Computed values

compound & symmetry & case & functional & remark & result \\
\hline
ZrTiSi4 & P-1 & - & MN15-L & - & electronic density of states near the Fermi level (within about 0.4 eV) 0.253 states/eV per atom \\
AlB4N5 & No. 82 & - & HSE06 & - & lattice parameter a 5.921 Å; lattice constant c 3.778 Å; mass density 3.516 g/cm³; mean distance to the closest neighbouring atom 1.591 Å; shortest N–neighbor distance in the first coordination shell 1.561 Å; largest N–ligand distance in the first coordination shell 1.613 Å \\
copper metasilicate (CuSiO3) & No. 148 & - & PBEsol+SOC & - & electronic density of states near the Fermi level (within about 0.2 eV) 0.543 states/eV per atom; maximum local spin moment 0.618 μB; maximum absolute local orbital moment 0.082 μB \\
Zr3GeO8 & No. 121 & - & WC & - & electron effective mass m* 1.28 m_e \\
zircon-type LuCrO4 & - & AFM, alternating (001) planes & r²SCAN & - & calculated energy gap 0.00 eV \\
FePd3Ni4 & I4/mmm & - & v2-sregTM & - & total magnetic moment per atom 0.84 μ_B/atom \\
Au5Cu3 & No. 123 & - & PBEsol & - & E_f -0.05 eV per atom \\
SrBiFeSnO6 & No. 146 & - & B1WC & not the ground state & maximum local spin moment 4.144 μB \\
SbNS2F6 & No. 12 & pressure: 4 GPa & mBJ & - & calculated Eg (direct) 2.969 eV \\
Re2MoTe6 & No. 187 & - & r2SCAN+rVV10 & - & mass density 8.352 g/cm³; mean distance to the closest neighbouring atom 2.702 Å; lattice parameter a 3.643 Å; lattice constant c 21.35 Å; Re-site bond length averaged over the 6 nearest neighbours 2.682 Å \\
ordered Cd0.4Mg0.6Se & No. 119 & - & PET-OMat-S+D3(BJ) (machine-learned potential) & - & E_f -0.95 eV per atom \\
Cr3Sn & No. 223 & - & PBEsol & - & electronic density of states near the Fermi level (within about 0.2 eV) 0.919 states/eV per atom; GH 97.67 GPa; aggregate Young's modulus Y (VRH) 254.9 GPa; elastic modulus C11 365.6 GPa; elastic modulus C12 143.3 GPa; elastic modulus C44 89.61 GPa \\
Sr2AuHg3 & No. 44 & - & r²SCAN & - & mass density 9.642 g/cm³; mean distance to the closest neighbouring atom 3.037 Å; lattice parameter a 4.980 Å; b 7.874 Å; lattice constant c 8.556 Å; Hg-site bond length averaged over the 3 nearest neighbours 2.875 Å \\
Ag2CuSn2 & No. 12 & keeping the Ag2CuAl2 lattice & r²SCAN & - & calculated energy gap 0.00 eV \\
SrPtZnAs2 & I-4m2 & - & r²SCAN & - & E_f -0.70 eV per atom \\
Mn6ZnSiN2 & No. 123 & - & MACE-MPA-0 (machine-learned potential) & - & GH 76.52 GPa; aggregate Young's modulus Y (VRH) 195.2 GPa; elastic modulus C11 264.8 GPa; elastic modulus C12 76.90 GPa; elastic modulus C13 88.79 GPa; elastic modulus C33 265.3 GPa \\